DFT results

We ran r²SCAN on an O atom (neighbours Ga at 1.88 Å (which has 4 O), Ga at 1.94 Å (4 O), In at 2.19 Å (5 O), In at 2.43 Å (5 O); 2.96 Å from the defect) at an O vacancy holding one H (charge 0; as H on metal; the missing O was bonded to 3 In and 1 Ga; nearest metals Ga at 2.2 Å, In at 2.4 Å, In at 2.5 Å, In at 2.6 Å and Zn at 3.1 Å) in a-In–Ga–Zn–O with cation ratio In:Ga:Zn = 1:2:1 (remark: a learned potential made the glass; it may ionize in a larger cell; this form is never the stable one in HSE06) and found that its l = 0 component of the spin population in the atom's PAW augmentation sphere is 0.012 electrons and its α minus β p-electron population in the atom's PAW sphere is 0.055 electrons.

We ran r²SCAN on an In atom (neighbours O at 2.09, 2.12, 2.21, 2.22, 2.24 and 2.25 Å; nearest metal Zn at 2.97 Å; 6.19 Å from the defect) at an O vacancy (charge +1; the missing O was bonded to 2 Ga and 1 Zn; nearest metals Ga at 2.3 Å, Zn at 2.7 Å, Ga at 3.2 Å, Ga at 3.3 Å and Zn at 3.5 Å) in amorphous InGaZnO4 (a-InGaZnO4) (remark: a learned potential made the glass; this form is never the stable one in HSE06) and found that its l = 0 component of the spin population in the atom's PAW augmentation sphere is 0.001 electrons, its α minus β p-electron population in the atom's PAW sphere is 0.000 electrons and its on-site d spin population (PAW sphere) is 0.000 electrons.